According to DFT-r2SCAN, AcGaRuO6 [P-31c] has a zz component of the Ga electric-field-gradient tensor in its principal axis system of 5.37 ×10²¹ V/m², a Ga quadrupolar asymmetry parameter η_Q of 0.05, a Ga quadrupolar coupling constant C_Q (absolute value) of 22.2 MHz, a highest pure quadrupole resonance frequency of gallium of 11.1 MHz, a zz component of the Ac electric-field-gradient tensor in its principal axis system of 17.9 ×10²¹ V/m² and an Ac quadrupolar asymmetry parameter η_Q of 0.60.

According to DFT-r2SCAN, LaYRu2Si2 [P4mm] has a G of 50.2 GPa, a Young modulus of 126 GPa, a ν of 0.26, a volumetric mass density of 6.58 g/cm3, a bulk modulus −V(∂P/∂V) of 77.9 GPa and an A_U of 1.5.

According to DFT-r2SCAN, Co2AuGe4 [R-3m, #166] has an E_f of 0.0 eV per atom.

At the DFT-r2SCAN level, fcc La [Fm-3m] shows a mean Bader basin volume V_Bader of La of 36.9 Å3.

At the DFT-r2SCAN level, Sc3Ag2In3 [P-62m] shows a zz component of the Sc electric-field-gradient tensor in its principal axis system of 1.86 ×10²¹ V/m², a Sc quadrupolar asymmetry parameter η_Q of 0.70, a Sc quadrupolar coupling constant C_Q (absolute value) of 9.87 MHz, a highest pure quadrupole resonance frequency of scandium of 2.00 MHz, a zz component of the Ag electric-field-gradient tensor in its principal axis system of 1.48 ×10²¹ V/m² and an Ag quadrupolar asymmetry parameter η_Q of 0.00.

According to r2SCAN+U+rVV10, KLiWBr6 [P-31c] has an E_f of -1.1 eV per atom.

At the r2SCAN+rVV10 level, SrAu2BiSb [P21/m] shows a mean Bader basin volume V_Bader of Sr of 20.6 Å3, a mean Bader basin volume V_Bader of Au of 27.1 Å3, a mean Bader basin volume V_Bader of Bi of 30.0 Å3 and a mean Bader basin volume V_Bader of Sb of 26.9 Å3.

At the DFT-r2SCAN level, Ba2Ga7Si [P-4m2] shows a ρλ figure of merit along the worst transport axis of 105 ×10⁻¹⁶ Ω m².

According to DFT-r2SCAN, Sr3Te2O9 [P63/mmc, #194] has a mean Bader basin volume V_Bader of Sr of 16.9 Å3, a mean Bader basin volume V_Bader of Te of 8.8 Å3 and a mean Bader basin volume V_Bader of O of 13.9 Å3.

According to DFT-r2SCAN, NbRhGa [P63/mmc, #194] has an unscreened free-electron (Drude) plasma energy of 5.17 eV, a lowest of the three principal unscreened plasma energies of 4.12 eV, a position of the lowest plasmon resonance of 20.90 eV, a plasmonic figure of merit −ε′/ε″ at 633 nm of 0.08, a percentage of solar radiation absorbed by an opaque slab of 38 % and a light transmittance τ_v of a 10 nm layer of 16 %.

According to DFT-r2SCAN, LaIn3 [P63/mmc, #194] has a bulk elastic modulus of 56 GPa.

At the r2SCAN+rVV10 shifted to the HSE06 gap level, Cs2ThS3 [C2/m, #12] shows a refractive index n for 589 nm light polarised normal to (001) of 2.15, a refractive index along the b axis at 589 nm of 2.19 and a n (E ∥ a, λ = 589 nm) of 2.20.

According to r2SCAN+rVV10, RbAgCeCl6 [P-31c, #163] has an electron density-of-states effective mass of 41 mₑ, an effective density of states for electrons at room temperature of 6.6e+21 cm^-3, an energy difference between the first and second conduction bands of 0.00 eV, a hole effective mass of 33 mₑ, a hole density-of-states effective mass of 20 mₑ and an effective DOS N_v (T = 300 K) of 2.2e+21 cm^-3.

According to r2SCAN+rVV10, MnInZrTe3 [Cmcm] has a zz component of the Mn electric-field-gradient tensor in its principal axis system of -2.72 ×10²¹ V/m², a Mn quadrupolar asymmetry parameter η_Q of 0.47, a Mn quadrupolar coupling constant C_Q (absolute value) of 21.7 MHz, a highest pure quadrupole resonance frequency of manganese of 6.26 MHz, a zz component of the In electric-field-gradient tensor in its principal axis system of 2.08 ×10²¹ V/m² and an In quadrupolar asymmetry parameter η_Q of 0.26.

At the DFT-r2SCAN level, BaOsF6 [R-3, #148] shows an electron m* (∥ c) of 22 mₑ.

According to r2SCAN+rVV10, RbMgRuBr6 [P312, #149] has an electron band mass of 4.30 mₑ.